{"formula": "InP containing 1×10¹⁴ Cd atoms/cm³ and strained by +0.52%", "xc": "effective-mass theory with HSE06 parameters and dopant level", "binding energy [meV]": 40.4, "rms radius [nm]": 2.52}
{"formula": "Ga-doped Si (N_Ga = 1 × 10¹⁷ cm⁻³, strain ε = +0.3%)", "xc": "VASP (PBEsol)", "binding energy [meV]": 43.2, "rms radius [nm]": 2.55, "freeze-out temperature [K]": 161}
{"formula": "Sb-doped Si with a dopant concentration of 7×10¹⁴/cm³ and −0.025% strain", "xc": "VASP (PBEsol)", "binding energy [meV]": 35.9, "rms radius [nm]": 3.11, "freeze-out temperature [K]": 58.0}
{"formula": "+0.6%-strained InP with Zn doping of 1.1×10¹⁵ cm⁻³", "xc": "VASP (r2SCAN)", "binding energy [meV]": 38.0, "rms radius [nm]": 2.64}
{"formula": "Al-doped Si (4×10¹³ cm⁻³) under +0.3% strain", "xc": "VASP (PBEsol)", "binding energy [meV]": 41.5, "rms radius [nm]": 2.63, "freeze-out temperature [K]": 54.5}
{"formula": "GaP with 1×10¹³ cm⁻³ Zn at +0.6% strain", "xc": "VASP (r2SCAN)", "binding energy [meV]": 52.6, "rms radius [nm]": 2.16, "freeze-out temperature [K]": 58.6}
{"formula": "strained GaAs:Ge with N_Ge = 2.3×10¹³ cm⁻³ and ε = +0.6%", "xc": "VASP (PBEsol)", "binding energy [meV]": 20.5, "rms radius [nm]": 4.52, "freeze-out temperature [K]": 31.9}
{"formula": "B-doped Si (1×10¹³ cm⁻³) under +0.3% strain", "xc": "VASP (r2SCAN)", "binding energy [meV]": 35.9, "rms radius [nm]": 2.97, "freeze-out temperature [K]": 42.7}